PdCr3N in Pm-3m
functional: PBEsol+DMFT
remark: not the ground state
largest lasting moment of a d shell in the paramagnet: 1.052 μB
largest instantaneous moment of a d shell: 2.319 μB

Pt6Ca2Si3 in P31m, In_{Si} defect, site fraction 1/9
functional: BEEF-vdW
substitution energy: 1.3 eV

(1 0 0) AgNaN2O4 surface in Fdd2, 7.7 Å slab
functional: GGA-PBEsol
calculated smallest direct gap: 2.137 eV

ZnCu4Zr in F-43m
functional: r²SCAN+D3(BJ)-ATM
density of states within about 0.4 eV of the Fermi level: 0.327 states/eV per atom

(0 1 0) TaLaCa2O6 surface in C2/m, 11.7 Å slab
functional: GGA-PBEsol
electron affinity: 2.4 eV

Ag7Al3 in P-1, (100) surface, 7.8 Å film
functional: HSE06 hybrid DFT
remark: doubtful
work function: 4.2 eV

gamma-dinickel orthosilicate, Cd_{Ni} defect, site fraction 1/8
functional: r2SCAN meta-GGA
lattice constant a: 8.128 Å
mean distance from the doped site to its 6 nearest neighbours: 2.212 Å
change in volume per atom: 3.249 %

zinc orthosilicate in I-42m
functional: rigid-ion Morse (force field)
elastic constant C44: 52.47 GPa
Poisson's ratio (Hill average): 0.382
longitudinal speed of sound in a polycrystal: 5.928 km/s
transverse speed of sound in a polycrystal: 2.587 km/s
elastic Debye temperature: 376.6 K
observed: Zn2SiO4 (willemite, R-3): Debye temperature 815 K (298 K, calorimetric, effective value from heat capacity at room temperature)

(0 0 1) Nb2Zr2C3 surface in C2/m, 5.3 Å slab
functional: GGA-PBEsol
work function: 3.7 eV

ordered Sn0.0625Ge0.0625Si0.875 in F-43m
functional: mBJ
calculated widest gap near the Fermi level: 0.895 eV
calculated gap between filled and empty levels: 0.895 eV

GeAs2Te4 in R-3m
functional: HSEsol
calculated widest gap near the Fermi level: 0.467 eV
calculated gap between filled and empty levels: 0.467 eV

(0 0 1) Ta2TiGe3Si3 surface in C2, 6.7 Å slab
functional: r²SCAN+rVV10
work function: 4.4 eV

(0 1 0) ZnAgAu6Ba2 surface in C2/m, 10.3 Å slab
functional: HSE06 hybrid DFT
calculated band gap: 0.0 eV

(10-10) Al6Sc2Y surface in P6/mmm, 6.7 Å slab
functional: GGA-PBEsol
remark: doubtful
density of states within about 0.2 eV of the Fermi level: 0.720 states/eV per atom

Ni2HfSi2 in I4/mmm, Cu_{Ni} defect, 25% Cu-doped
functional: r²SCAN-L
density of states within about 0.4 eV of the Fermi level: 0.431 states/eV per atom

Pt4NiAg in P4/mmm, (110) surface, 3.9 Å film
functional: GGA-PBEsol
net magnetic moment: 0.2 μB per atom

Ti5Ga2N3 in R-3m, Hf substituting for Ti (site 1 of 3), 20% Hf
functional: GGA-PBEsol
density of states within about 0.4 eV of the Fermi level: 0.451 states/eV per atom

Pt6CrY in P4/mmm
functional: vdW-DF-cx
density of states within about 0.4 eV of the Fermi level: 1.002 states/eV per atom
spin polarisation near the Fermi level: 41.13 %
largest spin moment on one atom: 2.727 μB

Nb2AlC MAX phase in P63/mmc
functional: AM05
density of states within about 0.4 eV of the Fermi level: 0.375 states/eV per atom

(11-20) Cd3Mg2S4Te surface in R3m, 8.3 Å slab
functional: DFT-LDA
remark: doubtful: it includes the strain energy of another functional's geometry
surface energy: 0.5 J/m²

Ga4NiCo2Ir in R-3m
functional: r2SCAN meta-GGA
formation energy: -0.3 eV per atom

Sr2WAgO6 in C2/m, neutral O vacancy (next to 1 W), 30-atom cell
functional: HSE06 hybrid DFT
remark: doubtful: a missing or small moment may come from starting with too little spin, or none
density of states within about 0.4 eV of the Fermi level: 0.096 states/eV per atom

Nb2SbO7F in Cmmm
functional: r2SCAN meta-GGA
hole mass (harmonic mean over directions): 2.205 m_e

(0 0 1) RhTa surface in Pmma, 14.3 Å slab
functional: HSE06 hybrid DFT
density of states within about 0.4 eV of the Fermi level: 0.702 states/eV per atom